MgAgCl₃ (No. 148), +4.5% biaxial strain in the (0001) plane, other dimensions held; r²SCAN; mean nearest-neighbour (NN) spacing 2.548 Å; min. Cl–1NN distance 2.544 Å; longest Cl–X distance (X = first-shell neighbor) 2.563 Å
SnMoS₄ (No. 8), on the lattice of SnMoSe4; r²SCAN+rVV10; mean nearest-neighbour (NN) spacing 2.462 Å; mean radius of the first coordination shell around the sulfur site 2.512 Å
NaGaTe₂ (No. 164), on the lattice of NaInTe2; r²SCAN; mean nearest-neighbour (NN) spacing 3.032 Å; average Ga-site bond length (6 nearest neighbors) 2.930 Å
In₂GaN₃ (No. 164), +1.5% uniaxial strain along [0001], other dimensions held; r²SCAN; mean nearest-neighbour (NN) spacing 2.250 Å; min. N–1NN distance 2.191 Å; longest N–X distance (X = first-shell neighbor) 2.326 Å